First-principles data

| compound | case | functional | remark | mean optical dielectric constant |
|---|---|---|---|---|
| tetragonal P42/nmc ZrO₂ | epitaxially strained to the (111) plane of the polar phase at -1% biaxial strain, in its own lowest-energy orientation | r²SCAN | not checked against measurements | 5.08 |
| Zn-doped tetragonal (P42/nmc) Hf₀.₅Zr₀.₅O₂ with Zn on 3.12% of cation sites and compensating vacancies on 1.56% of O sites | ε_xx = ε_yy = -2% referred to the polar phase's (001) plane, this phase's own lowest-energy orientation, one SQS realization, Zr₁₆Hf₁₅ZnO₆₃ | r²SCAN | not checked against measurements; the tetragonal cell is distorted, and is tetragonal only on average | 4.78 |
| Hf₀.₅Zr₀.₅O₂ (polar orthorhombic, No. 29) doped with Al and Ta on 3.12% and 3.12% of the cation sites respectively | unstressed, disorder represented by a single Hf₁₅Zr₁₅AlTaO₆₄ quasirandom cell | r²SCAN | not checked against measurements | 4.86 |
| Hf₀.₅Zr₀.₅O₂:N in the monoclinic P21/c phase, N on 9.38% of the anion sublattice, compensating V_O on 4.69% of sites | unstressed, disorder represented by a single Hf₁₆Zr₁₆O₅₅N₆ quasirandom cell | HSE06 | not checked against measurements | 4.60 |
| Gd-doped tetragonal (P42/nmc) Hf₀.₅Zr₀.₅O₂ with Gd on 6.25% of cation sites and compensating vacancies on 1.56% of O sites | ε_xx = ε_yy = +2% referred to the polar phase's (111) plane, this phase's own lowest-energy orientation, one SQS realization, Hf₁₅Zr₁₅Gd₂O₆₃ | r²SCAN | not checked against measurements; the tetragonal cell is distorted, and is tetragonal only on average | 4.76 |
| Mg-doped polar orthorhombic Hf₀.₅Zr₀.₅O₂ (Pca2₁) with Mg on 6.25% of cation sites and charge-compensating vacancies on 3.12% of O sites | unstressed, disorder represented by a single Hf₁₅Zr₁₅Mg₂O₆₂ quasirandom cell | r²SCAN+rVV10 | not checked against measurements | 4.75 |
| HfO₂ (polar orthorhombic, No. 29) doped with Al and V on 6.25% and 6.25% of the cation sites respectively | unstressed, disorder represented by a single Hf₂₈Al₂V₂O₆₄ quasirandom cell | LDA | not checked against measurements | 5.44 |
| monoclinic Hf₀.₅Zr₀.₅O₂ (P21/c) alloyed with Ti at 12.5% of the metal sites | unstressed, disorder represented by a single Hf₁₄Zr₁₄Ti₄O₆₄ quasirandom cell | LDA | not checked against measurements | 5.42 |
| La–Sc co-doped polar o-phase HfO₂ (Pca2_1) with La on 6.25% and Sc on 6.25% of cation sites, compensated by vacancies on 3.12% of O sites | unstressed, disorder represented by a single Hf₂₈La₂Sc₂O₆₂ quasirandom cell | LDA | not checked against measurements | 5.12 |
| monoclinic (P21/c) ZrO2 with La on 12.5% of the cation sites, Si on 6.25% of the cation sites and compensating vacancies on 3.12% of the O sites | stress-free, one quasi-random Zr26La4Si2O62 cell | HSE06 | not checked against measurements | 4.29 |
| Mo-doped polar orthorhombic (Pca2_1) HfO₂ with Mo on 6.25% of the cation sites and compensating vacancies on 3.12% of the cation sites | unstressed, disorder represented by a single Hf₂₉Mo₂O₆₄ quasirandom cell | r²SCAN | not checked against measurements | 4.91 |
| tetragonal (P42/nmc) Hf0.5Zr0.5O2 with Ge on 6.25% of the cation sites | clamped to the polar phase's (111) plane at +2% biaxial strain, in its own lowest orientation, one quasi-random Hf15Zr15Ge2O64 cell | r²SCAN+rVV10 | not checked against measurements; the tetragonal cell is distorted, and is tetragonal only on average | 4.82 |
| Sr-doped tetragonal (P42/nmc) Hf₀.₅Zr₀.₅O₂ with Sr on 6.25% of cation sites and compensating vacancies on 3.12% of O sites | ε_xx = ε_yy = +2% referred to the polar phase's (111) plane, this phase's own lowest-energy orientation, one SQS realization, Hf₁₅Zr₁₅Sr₂O₆₂ | r²SCAN+rVV10 | not checked against measurements; the tetragonal cell is distorted, and is tetragonal only on average | 4.79 |
| Al-doped m-HfO₂ (P21/c, 12.5% cation substitution, charge-compensating vacancies at 3.12% of O sites, dopants sequentially filling neighboring cation planes normal to the polar-phase b axis) | supercell of Hf₂₈Al₄O₆₂, σ_ij = 0 for all components | LDA | not checked against measurements | 4.71 |
| ZrO₂ (polar orthorhombic, No. 29) doped with Y and Nb on 6.25% and 6.25% of the cation sites respectively | unstressed, disorder represented by a single Zr₂₈Y₂Nb₂O₆₄ quasirandom cell | HSE06 | not checked against measurements | 4.71 |
| HfO₂ (tetragonal, P42/nmc) with [Si] = 12.5% of cation sites and the dopants filling consecutive cation planes normal to the FE-phase a axis one by one | supercell of Hf₂₈Si₄O₆₄, σ_ij = 0 for all components | LDA | not checked against measurements; the tetragonal cell is distorted, and is tetragonal only on average | 4.96 |